formula & space group & theory & bulk elastic modulus [GPa] \\
\hline
Nd₃Rh₃Si & C2/m, no. 12 & r2SCAN meta-GGA & 83 \\
NaTl3Th2Te6 & C2/m & r2SCAN+rVV10 & 30 \\
TiTaO4 & I41md & r2SCAN+U & 225 \\
Sc5Pd2 & C2/c & r2SCAN meta-GGA & 66 \\
Fe₂Ni₅Ga & Fmmm, no. 69 & r2SCAN meta-GGA & 197 \\
ordered Mg₀.₄Hg₀.₂Zn₀.₄Se & I4̄m2, no. 119 & r2SCAN meta-GGA & 55 \\
HoSc₄Mg₅ & P4/mmm, no. 123 & r2SCAN meta-GGA & 51 \\
NaC₁₀NF₁₄ & P1̄, no. 2 & r2SCAN meta-GGA & 8 \\